Computed values

orthorhombic Re2CoRu (No. 25) | r2SCAN | shear modulus 187 GPa | Young's modulus 472 GPa